{"formula": "ScHfPd4Ga2", "sg": "P-6m2, #187", "xc": "DFT (r2SCAN)", "DOS within ~0.4 eV of E_F [states/eV per atom]": 0.511}